## AgBaP7 [P2_1/m]
r2SCAN+rVV10 results
ρ_calc: 3.42 g cm⁻³
energy above the lowest-energy combination of other phases: 68 meV per atom
cohesive energy (E_coh): 3.70 eV atom⁻¹

## BiLiRb2 [P6_3/mmc]
HSE06+D3 results
magnetic moment per atom: 0.00 μB per atom